DFT results

SiClCH3(a) → CH3(a) + SiCl(a) on the Si-terminated (111) surface of TiSi2 with the C54 structure / optB88-vdW//rev-vdW-DF2 (remark: the same calculation in rev-vdW-DF2 missed its lab check) / reaction barrier measured from the adsorbed reactant 1.32 eV
the reaction C2H6* → C2H5* + H* on Si-terminated TiSi(210) (axes b < c < a) / r²SCAN+rVV10//rev-vdW-DF2 (remark: the same calculation in rev-vdW-DF2 missed its lab check) / reaction barrier measured from the adsorbed reactant 1.17 eV / transition-state energy relative to the gas-phase reactant 0.76 eV
body-centered cubic W, Cu–vacancy pair, minimum-energy geometry along the jump path / r2SCAN meta-GGA (remark: the same calculation in PBEsol missed its lab check) / relaxation volume ΔV$_{rel}$ -8.6 Å3
fluorinated α-Al2O3(0001), with 15.3 F per nm², ligand transfer F* + SiCl2(CH3)2 → Cl* + SiFCl(CH3)2, which hands Cl to a top Al atom (originally bonded to 3 O and 3 F), 1.37 nm² cell / HSE06-D3(BJ)//r²SCAN+rVV10 (remark: not checked against measurements) / adsorption energy before reaction (negative if bound) -0.43 eV / ΔE (separated reactants → separated products, most stable surface structure found) 0.58 eV
Ti on an interfacial Si site (coherent interface, C54 TiSi$_2$(001) / O-terminated α-quartz SiO$_2$(0001)), antisite coverage of one per 0.59 nm², surface unit cells matched 1:1, relative rotation 0.1°, -2.9% and -3.4% strain on SiO$_2$, a < b < c setting / r2SCAN meta-GGA (remark: this method missed its lab check; an idealized interface, with no sites tried inside the SiO2; the host has moments that may be an artifact; the conductor would break within itself first; the fracture surfaces are metastable; the bare oxygen-rich face may have a lower form) / Rice–Wang change in the work of separation per antisite atom on the TiSi$_2$ fracture surface (negative if embrittling) 1.09 eV / change in the work of separation per unit area, antisite atom on the TiSi$_2$ fracture surface 0.30 J/m2
CuAl$_2$ in I4/mcm, one C atom captured by the Al monovacancy, C–Al coordination number 4, E$_f$(V_Al) included, reference states: diamond and elemental Al / PBEsol on rescaled r²SCAN geometries (remark: not checked against measurements) / heat of solution without zero-point correction 2.65 eV
zinc-blende SiGe in F-43m, B on Si's site, an ordered alloy, in its lowest form at each charge / DD-r²SCAN (remark: the same atoms are lower as another defect; not checked against measurements) / defect relaxation volume in charge state -1 at E$_F$ = E$_{VBM}$ -17.1 Å3 / relaxation volume at charge -1, Fermi level at the bottom of the conduction band -14.4 Å3 / sensitivity of the defect formation energy to biaxial tensile strain in the (001) plane, charge state -1, electron chemical potential at the VBM 120 meV/% / dE^f/dε under [110] uniaxial tension, charge state -1, E$_F$ = E$_V$ 58 meV/%
F dopant at the O site of amorphous In-Zn-O with cation ratio In:Zn = 2:1, at an O position whose bonds measured 1.96 and 2.04 Å to Zn and 2.13 and 2.20 Å to In before the defect was created / HSE06 hybrid DFT (remark: a learned potential made the glass; not checked against measurements; one site in one model) / energy of the oxygen vacancy filling reaction with half a molecule of F$_2$ (defect charge 0 unfilled and +1 filled, Fermi level at the conduction band minimum, negative if favoured) -4.55 eV / energy of the oxygen vacancy filling reaction with half a molecule of F$_2$ (defect charge +2 unfilled and +1 filled, Fermi level at the conduction band minimum, negative if favoured) -3.92 eV
gaseous SiCl2I2 / PBE0-D3(BJ) / silicon-chlorine bond length 2.03 Å / silicon-iodine bond length 2.42 Å
AuCl$_3$⁻(g) → AuCl$_2$(g) + Cl⁻(g) / ωB97M-V//ωB97X-D3(BJ) (remark: not checked against measurements) / D(0 K) 2.32 eV
Ge-doped 180° (010) domain wall (Ge on the Zr site) in the polar orthorhombic Pca2_1 phase of ZrO$_2$, same tetragonal distortion in both domains, no polar-layer offset, q = 0, defect at nonpolar parent coordinates (0, 0, 0), 54 Å² of DW per defect, DW motion without O leaving its cation tetrahedron / LDA on r²SCAN+rVV10 geometries (remark: not checked against measurements; the wall slides freely from some places) / activation energy for the domain wall to step through the defect (easier direction) 0.082 eV / E$_a$ for the wall step through the defect, harder direction 0.295 eV / highest overall energy barrier for domain-wall motion past the defect in the easier direction 0.813 eV / highest overall energy barrier for domain-wall motion past the defect in the harder direction 0.813 eV
gas-phase dissociative ionization e⁻ + InMe(NHMe) → In(NHMe)⁺ + CH3 + 2 e⁻ / ωB97M-V//ωB97X-D3(BJ) (remark: not checked against measurements) / thermochemical threshold at 0 K 8.10 eV
Ru on W's site in amorphous WN, mean over sites / PBEsol on r²SCAN geometries (remark: not checked against measurements; a learned potential made the glass) / substitution energy relative to bulk Ru and bulk W 1.13 eV
H$_3$PO$_4$-induced Si–O bond scission in Si(CH$_3$)(OH)$_2$–OSiH$_3$ (low-k OSG cluster model) in water, 3 additional explicit water molecules, 1 M etchant, associative mechanism / PBE0-D3(BJ)/SMD//B3LYP-D4 (remark: this method missed its lab check) / Gibbs energy of activation at 25 °C taken as the largest increase from the reactants or any preceding minimum 82.2 kJ/mol / log10 k (Eyring, per bond, k in s⁻¹, 25 °C, 1 M etchant) -1.6
hydroxylated wurtzite ZnO(0001), OH_br density = 5.6 nm⁻² (br = bridging), reaction O-ZnEt* + O3 → O-Zn(OOOEt)* (oxidant's insertion; following O-H* + ZnEt2 → O-ZnEt* + C2H6; the grafted Zn is bonded to one O and one OH of the surface), 1.08 nm² surface cell / HSE06-D3(BJ)//r²SCAN+rVV10 (remark: not checked against measurements; one determinant describes ozone poorly; the polar slab has an unscreened field) / apparent activation energy (TS relative to the separated reactants) -1.09 eV / E$_a$,rev 2.06 eV
gaseous Cu(CO)3, name: tricarbonylcopper / ωB97M-V//ωB97X-D3(BJ) / C(2p) character of the hole left by vertical ionisation 62 % / O(2p) character of the hole left by vertical ionisation 24 % / vacated-MO fraction outside the free atoms' occupied AO shells (vertical ionization) 14 % / r.m.s. radius of the orbital that loses an electron on vertical ionisation 2.2 Å
anatase TiO2 with 1 Ba for Ti and 2 Ta for Ti in 16 formula units, lowest arrangement found, stress-free, space group P1 / HSE06 on r²SCAN+rVV10 geometries (remark: not checked against measurements) / calculated band gap 3.27 eV
one bromine atom incorporated on the scandium sublattice of Al$_3$Sc at 0.2 Å below the Al/Sc-terminated (111) face, optimized geometry has Br off its nominal site / rev-vdW-DF2 (remark: this method missed its lab check on pure metals) / formation energy of substitutional Br on the Sc site relative to HBr(g) − 1/2 H$_2$(g) and Sc(s) 0.55 eV / segregation energy relative to the equivalent site 4.9 Å below the surface (negative if this site is favored) -3.78 eV
the reaction AlF3* → AlF2* + F* on Rh(211) / harmonic transition-state theory on r²SCAN+rVV10//rev-vdW-DF2 (remark: the same calculation in rev-vdW-DF2 missed its lab check on barriers; the slab's lower magnetic state isn't used) / log10 of the forward rate constant in s⁻¹ at 200 °C 4.5 / log10 of the forward rate constant in s⁻¹ at 300 °C 6.0 / log10 of the forward rate constant in s⁻¹ at 400 °C 7.1 / base-10 logarithm of the per-site reverse rate constant in s⁻¹ at 300 °C and unit coverages 10.6 / log10 of the reactive sticking coefficient at 300 °C 0.0
gaseous BHEt⁻, anion of: ethylhydridoboron / ωB97M-V//ωB97X-D3(BJ) (remark: a ground state's spin is unsure) / lowest-energy spin multiplicity 1
Nb on Mo's site in free-standing monolayer 2H-MoS2 / rev-vdW-DF2 (remark: a lower bound, as the guest's own compounds aren't counted; not checked against measurements) / neutral defect formation energy (Mo-rich, Nb from bcc Nb) -0.22 eV / neutral defect formation energy (S-rich, Nb from bcc Nb) -2.89 eV
Cu(111) (clean surface), bis(ethylcyclopentadienyl)ruthenium adsorbed on a full inhibitor layer of diethyl sulfide (bound by Et2S → C4H9S* + ½ H2; 2.7 per nm²), less one molecule per cell,, 1.48 nm² supercell / r²SCAN+rVV10 / minimum C(molecule)–Cu(surface) distance 2.77 Å / vertical position of the precursor's Ru atom relative to the topmost non-hydrogen atom of the unperturbed layer, positive above 1.1 Å / net Bader charge of the adsorbed molecule -0.05 e
V_O in amorphous In-Zn-O (In:Zn = 1:1 at. ratio), S6 (162-atom structural model) / HSE06 (relaxed in HSE06) (remark: a learned potential made the glass; not checked against measurements; the RPA puts such levels lower in energy) / E$_C$ − ε(+2/0) with each charge state at its lowest-energy site -0.18 eV
H-terminated Si(001)-(2×1) under +3.0% biaxial strain, reaction BH3(g) + H* → BH2* + H2(g) (exchange with a surface group; the two bonds swap partners) at a surface Si atom, 2.51 nm² surface cell / RPBE//r²SCAN+rVV10 (remark: not checked against measurements) / adsorption energy before reaction (negative if bound) -0.50 eV / E(separated products) − E(separated reactants) 0.07 eV / ΔE$_{rxn}$ from the separated reactants to the adsorbed products, prior to desorption 0.11 eV / energy needed to release the adsorbed product into the gas phase -0.04 eV